According to HSE06, a (010) thin film of CaPb₂Te₃ (approximately 10 Å thick, with Zn on the outermost Ca sites) has a theoretical band gap of 0.53 eV.
At the LAK level, the (110) surface of zinc-blende BePo [F-43m] (12.3 Å film) shows a theoretical band gap of 1.76 eV.
At the PBEsol level, a (001)-oriented surface of Nb₃Al₂C [P4₁32] (5.3 Å thick film) shows a theoretical band gap of 0.00 eV.
According to PBEsol, the (110) surface of Cr5Rh [P4/mmm] (8.0 Å film) (remark: doubtful) has a theoretical band gap of 0.00 eV.
According to r2SCAN+D3(BJ)-ATM+SOC, the (001) surface of La3Bi2Te [Immm] (13.8 Å film) has a theoretical band gap of 0.00 eV.
According to r2SCAN+rVV10, a (110)-oriented surface of NbFeIrAl [F4̄3m] (6.4 Å thick film) has a theoretical band gap of 0.00 eV.
According to WC, a (101̄0)-oriented surface of Sr₂Ni₄GeSi [P3̄m1] (7.0 Å thick film) has a theoretical band gap of 0.00 eV.
At the r2SCAN+rVV10 level, MoPt2Se4STe [P1] shows a theoretical band gap of 0.17 eV.
According to PBEsol, the (100) surface of Ca2ZnO3 [Cmc21] (11.2 Å film) has a theoretical band gap of 2.01 eV.
According to HSE06, a (110)-oriented surface of W₄B₃ [C2/m] (11.8 Å thick film) has a theoretical band gap of 0.00 eV.
According to HSE06, Cs₃PSe₃ [R3m] has a theoretical band gap of 2.90 eV.
According to r2SCAN+rVV10, a (001)-oriented surface of Ti₃Cu₂O [P4₁32] (10.0 Å thick film) has a theoretical band gap of 0.00 eV.
At the rMS-RPBEl level, a (112̄0) thin film of MgHgI₂ (roughly 8 angstroms thick, using the ordered phase's crystallographic axes) shows a theoretical band gap of 2.35 eV.
At the HSE06 level, a (110)-oriented surface of V₂WRh [P4/mmm] (6.4 Å thick film) shows a theoretical band gap of 0.00 eV.
According to HSE06, a (100)-oriented surface of LaRuGe₃ [I4mm] (6.6 Å thick film) has a theoretical band gap of 0.00 eV.
At the HSE06 level, germania (GeO₂) [Cc] shows a theoretical band gap of 5.51 eV. When GeO2 (rutile, P42/mnm) is measured, the optical gap is 5.35 eV (direct-allowed transition).
According to HSE06, Ca₃Cu₇Zn₂ [R3̄m] has a theoretical band gap of 0.00 eV.
According to PBEsol, a (110)-oriented surface of Mg₅Rh₄Pt [P4/mmm] (8.7 Å thick film) has a theoretical band gap of 0.00 eV.
According to PBEsol, the (10-10) surface of Cs2LiCrBr6 [P-3m1] (6.4 Å film) has a theoretical band gap of 1.53 eV.
According to HSEsol, the (100) surface of V2WCr3 [Cmmm] (6.2 Å film) has a theoretical band gap of 0.00 eV.
At the HSE12s level, a (100)-oriented surface of PdAu₂Sn₆ [C2/m] (10.1 Å thick film) shows a theoretical band gap of 0.00 eV.
At the HSE06+D3(BJ) level, a nanosheet of Nb₂Mo₃Se₁₀ [Cm] (layer count 1) shows a theoretical band gap of 0.54 eV.
According to evGW@r2SCAN, cobalt phosphoselenide (CoPSe) [Pbca] has a theoretical band gap of 1.54 eV.
At the r2SCAN+SOC level, BaSbAs [P2₁/m] shows a theoretical band gap of 0.00 eV.
According to PBEsol, Ag₂Pd₃ [Fmmm] has a theoretical band gap of 0.00 eV.
At the GW (G0W0@r2SCAN) level, MgMoF₆ [C2/m] shows a theoretical band gap of 3.88 eV.
According to PBEsol, a (001)-oriented surface of λ-manganese dioxide (4.0 Å thick film) (remark: not the ground state) has a theoretical band gap of 0.00 eV. In experiments on bulk MnO2 (phase not stated), the band gap is 0.25 eV.
According to r2SCAN0, gamma-H₄NBr [P4/nmm] has a theoretical band gap of 6.70 eV.
According to HISS, a (010)-oriented surface of Cu₂HgGeS₃Se [Cm] (7.8 Å thick film) has a theoretical band gap of 2.51 eV.
According to PBEsol, a (100) film of CaCu9Cd2 (about 8 Å thick) has a theoretical band gap of 0.00 eV.
At the HSE12s level, a (101)-oriented surface of Zr₄CoGa [P4/mcc] (8.3 Å thick film) shows a theoretical band gap of 0.00 eV.
According to HSE06, Y₂RuFe₃ [P6₃/mmc] has a theoretical band gap of 0.00 eV.